Simulation summary

| compound | symmetry | system | method | remark | result |
|---|---|---|---|---|---|
| 1T-vanadium ditelluride | P3̄m1 | uniaxially strained by +3% along [0001], zero transverse strain | PBE+D3(BJ) | - | mean nearest-neighbour distance 2.683 Å; minimum distance from Te to its nearest neighbors 2.683 Å; longest Te–neighbour distance in the first coordination sphere 2.683 Å |
| BaPbO2S | P4/mmm | on the lattice of BaSnO2S | GGA-PBE | - | mean nearest-neighbour distance 2.393 Å; average distance from the Pb site to its 4 nearest neighbors 2.138 Å |
| Ta₃W₂Pt₅ | P4/mmm | -2.25% (001) biaxial strain, out-of-plane dimension fixed | GGA-PBEsol | - | mean nearest-neighbour distance 2.697 Å; minimum distance from Pt to its nearest neighbors 2.697 Å; longest Pt–neighbour distance in the first coordination sphere 2.817 Å |
| InGa2Al5N8 | P-42m | -1.5% biaxial strain in the (001) plane, other dimensions held | GGA-PBE | - | mean nearest-neighbour distance 1.913 Å; minimum distance from Al to its nearest neighbors 1.886 Å; longest Al–neighbour distance in the first coordination sphere 1.899 Å |
| InLiO | P4/mmm | +1.6% (110) biaxial strain, out-of-plane dimension fixed | LDA | - | mean nearest-neighbour distance 2.131 Å; minimum distance from Li to its nearest neighbors 2.072 Å; longest Li–neighbour distance in the first coordination sphere 2.106 Å |
| GaAl₂N₃ | Cm | uniaxially strained by -3.6% along [100], zero transverse strain | GGA-PBE | - | mean nearest-neighbour distance 1.889 Å; minimum distance from Al to its nearest neighbors 1.872 Å; longest Al–neighbour distance in the first coordination sphere 1.893 Å |
| TaNbO₅ | P2/m | +2.25% (001) biaxial strain, out-of-plane dimension fixed | GGA-PBE | - | mean nearest-neighbour distance 1.867 Å; minimum distance from O to its nearest neighbors 1.809 Å; longest O–neighbour distance in the first coordination sphere 1.946 Å |
| CrAlO2Cl2 | Pmm2 | +3% uniaxial strain along [010], other dimensions held | rev-vdW-DF2 | - | mean nearest-neighbour distance 2.087 Å; minimum distance from Cl to its nearest neighbors 2.317 Å; longest Cl–neighbour distance in the first coordination sphere 2.318 Å |
| In₃AlAs₄ | Cm | sheared by +2.25% between the [001] and [010] axes | LDA | - | mean nearest-neighbour distance 2.516 Å; minimum distance from As to its nearest neighbors 2.436 Å; longest As–neighbour distance in the first coordination sphere 2.628 Å |
| Ba2FeTaO6 | P4/mmm | -4.5% uniaxial strain along [110], other dimensions held | r²SCAN | not the ground state | mean nearest-neighbour distance 2.120 Å; minimum distance from Ta to its nearest neighbors 1.967 Å; longest Ta–neighbour distance in the first coordination sphere 1.968 Å |
| Ga₂Ge₂S₅ | - | two-dimensional (2D) nanosheet, keeping the Sc₂Ge₂S₅ lattice | GGA-PBE | - | mean nearest-neighbour distance 2.561 Å; z_max − z_min of the atomic positions 11.71 Å; average distance from the Ga site to its 6 nearest neighbors 2.600 Å |
| GaSbAs₂ | P4̄m2 | keeping the GaAlAs₂ lattice | GGA-PBEsol | - | mean nearest-neighbour distance 2.395 Å; average distance from the Sb site to its 4 nearest neighbors 2.601 Å |
| AuAg₃Sn₄ | C2/m | keeping the AuCu₃Sn₄ lattice | GGA-PBEsol | - | mean nearest-neighbour distance 2.635 Å; average distance from the Ag site to its 8 nearest neighbors 2.688 Å |
| GeTiCSn | Pmm2 | +1% (001) biaxial strain, out-of-plane dimension fixed | GGA-PBE | - | mean nearest-neighbour distance 2.235 Å; minimum distance from C to its nearest neighbors 2.031 Å; longest C–neighbour distance in the first coordination sphere 2.181 Å |
| Pt₂GeSi | Pmn2₁ | +1% (010) biaxial strain, out-of-plane dimension fixed | GGA-PBEsol | - | mean nearest-neighbour distance 2.462 Å; minimum distance from Pt to its nearest neighbors 2.423 Å; longest Pt–neighbour distance in the first coordination sphere 3.056 Å |
| Sn₂VSe₆ | - | two-dimensional (2D) nanosheet, biaxial strain ε∥ = +3% | GGA-PBE | - | mean nearest-neighbour distance 2.617 Å; z_max − z_min of the atomic positions 3.211 Å; minimum distance from Se to its nearest neighbors 2.504 Å; longest Se–neighbour distance in the first coordination sphere 2.833 Å |
| alpha-bismuth triborate | - | uniaxially strained by -2.4% along [001], zero transverse strain | GGA-PBEsol | - | mean nearest-neighbour distance 1.450 Å; minimum distance from Bi to its nearest neighbors 2.144 Å; longest Bi–neighbour distance in the first coordination sphere 2.560 Å |
| wurtzite GaN | P63mc | on the lattice of AlN | GGA-PBE | - | mean nearest-neighbour distance 1.906 Å; average distance from the Ga site to its 4 nearest neighbors 1.907 Å |
| ZrAu4 | Pnma | +2.25% shear strain between [100] and [010] | GGA-PBE | - | mean nearest-neighbour distance 2.872 Å; minimum distance from Au to its nearest neighbors 2.838 Å; longest Au–neighbour distance in the first coordination sphere 3.053 Å |
| 2H-SiGe | - | -2.4% (0001) biaxial strain, out-of-plane dimension fixed | GGA-PBEsol | - | mean nearest-neighbour distance 2.351 Å; minimum distance from Ge to its nearest neighbors 2.351 Å; longest Ge–neighbour distance in the first coordination sphere 2.386 Å |
| arsenic tritelluride | C2/m | uniaxially strained by +1.6% along [100], zero transverse strain | PBE+D3(BJ) | - | mean nearest-neighbour distance 2.747 Å; minimum distance from Te to its nearest neighbors 2.680 Å; longest Te–neighbour distance in the first coordination sphere 3.138 Å |
| tantalum diselenide | - | two-dimensional (2D) nanosheet | GGA-PBEsol | - | mean nearest-neighbour distance 2.585 Å; z_max − z_min of the atomic positions 3.337 Å; lattice parameter a 3.419 Å; average distance from the Ta site to its 6 nearest neighbors 2.585 Å |
| Li₄CoF₇ | F4̄3m | (001)-plane biaxial strain: +1.5% | GGA-PBE | doubtful: the cells may differ in a second way, such as a distortion that only some of them made, so their differences needn't come from the stated change | mean nearest-neighbour distance 1.848 Å; minimum distance from Li to its nearest neighbors 1.789 Å; longest Li–neighbour distance in the first coordination sphere 1.949 Å; out-of-plane strain normal to (001) -2.276 % |
| scandia | R3̄c | keeping the Y₂O₃ lattice | GGA-PBEsol | - | mean nearest-neighbour distance 2.238 Å; average distance from the Sc site to its 6 nearest neighbors 2.261 Å |
| Li₂TaNbO₆ | R3̄ | sheared by +1.12% between the [112̄0] and [11̄00] axes | GGA-PBE | - | mean nearest-neighbour distance 1.997 Å; minimum distance from Ta to its nearest neighbors 1.997 Å; longest Ta–neighbour distance in the first coordination sphere 2.003 Å |
| cubic BaNbO₃ | - | sheared by +3% between the [110] and [001] axes | GGA-PBEsol | - | mean nearest-neighbour distance 2.204 Å; minimum distance from O to its nearest neighbors 2.041 Å; longest O–neighbour distance in the first coordination sphere 2.041 Å |
| Rb₂MnTe₂ | Ibam | sheared by +1.5% between the [001] and [100] axes | GGA-PBEsol | - | mean nearest-neighbour distance 3.087 Å; minimum distance from Mn to its nearest neighbors 2.716 Å; longest Mn–neighbour distance in the first coordination sphere 2.722 Å |
| LaS | Fm-3m | on the lattice of LuS | GGA-PBE | - | mean nearest-neighbour distance 2.695 Å; average distance from the La site to its 6 nearest neighbors 2.695 Å |
| AgCuCoSn | Pmm2 | sheared by +1.5% between the [010] and [100] axes | GGA-PBEsol | - | mean nearest-neighbour distance 2.618 Å; minimum distance from Ag to its nearest neighbors 2.721 Å; longest Ag–neighbour distance in the first coordination sphere 2.962 Å |
| NbMo | Pm3̄m | keeping the WMo lattice | GGA-PBE | - | mean nearest-neighbour distance 2.747 Å; average distance from the Nb site to its 8 nearest neighbors 2.747 Å |
| NiPtAg₆Cu₈ | Pm | +2.4% (010) biaxial strain, out-of-plane dimension fixed | GGA-PBEsol | - | mean nearest-neighbour distance 2.602 Å; minimum distance from Pt to its nearest neighbors 2.597 Å; longest Pt–neighbour distance in the first coordination sphere 2.845 Å |
| TlIn₂ | P6/mmm | keeping the TlBi₂ lattice | GGA-PBEsol | - | mean nearest-neighbour distance 3.282 Å; average distance from the In site to its 11 nearest neighbors 3.486 Å |